GGA-PBEsol gives Sc3SiSe2 in Immm an average DOS within approximately ±0.2 eV of the Fermi level of 0.321 states/eV per atom.

GGA-PBEsol gives the (100) face of RhPt8Pd2 in C2/m, #12 (thickness t = 20.3 Å) an average DOS within approximately ±0.2 eV of the Fermi level of 1.799 states/eV per atom.

DFT-LDA predicts that a (001)-oriented slab of BaSr (thickness: approx. 10 Å) has an average DOS within approximately ±0.2 eV of the Fermi level of 1.409 states/eV per atom.

r2SCAN-L gives Ti3MoGa2 in P4/mmm, #123 an average DOS within approximately ±0.2 eV of the Fermi level of 0.574 states/eV per atom.

HSE12s predicts that a (110)-oriented slab of ZrTaRu (about 11 Å thick, with rhodium in place of the outermost ruthenium) has an average DOS within approximately ±0.2 eV of the Fermi level of 0.574 states/eV per atom.

r²SCAN gives the (110) face of Ba2Mg3Pt2 in C2/m, #12 (thickness t = 4.0 Å) an average DOS within approximately ±0.2 eV of the Fermi level of 0.573 states/eV per atom.

r2SCAN+D3(BJ) predicts that the (001) surface of SrIrSi in P213 (12.9 Å film) has an average DOS within approximately ±0.2 eV of the Fermi level of 0.474 states/eV per atom.

HSE predicts that the (100) face of Ni3Cu in Imm2, #44 (thickness t = 3.7 Å) has an average DOS within approximately ±0.2 eV of the Fermi level of 0.208 states/eV per atom and a largest single-site spin moment (m_max) of 1.122 μ_B.

SCAN+rVV10 predicts that a (010) film of RuCuO4 (about 9 Å thick ({100} on the underlying tetragonal axes), with Se for the outermost O) has an average DOS within approximately ±0.2 eV of the Fermi level of 0.491 states/eV per atom.

r²SCAN predicts that the (101) face of La4AgAl in P4/mmm, #123 (thickness t = 10.9 Å) has an average DOS within approximately ±0.2 eV of the Fermi level of 1.123 states/eV per atom.

DFT-LDA predicts that V4CrCo in P4/mmm, #123 has an average DOS within approximately ±0.2 eV of the Fermi level of 0.944 states/eV per atom.

DFT-LDA gives VMo in Fd-3m, #227 an average DOS within approximately ±0.2 eV of the Fermi level of 0.806 states/eV per atom and a Fermi-surface average of vF of 5.565 10⁵ m/s.